DFT results

| Formula | System | Method | Remark | Smallest bond length d(Rh–Rh) [Å] | Longest Rh–Rh bond [Å] | Rh(surface)-O(adsorbate) bond distance [Å] |
|---|---|---|---|---|---|---|
| Rh(111) (clean surface) | surface Rh atom (bonded to 9 Rh, and to O of the adsorbate; 0.1 Å above the adsorbate-free surface's top heavy atom; one of 3 alike) beside the adsorbed product of the step OMe* → O* + CH3* (earlier: OMe is adsorbed alone), coverage 1.01 per nm² | r²SCAN+rVV10 | the product may have lower forms | 2.65 | 2.74 | 1.98 |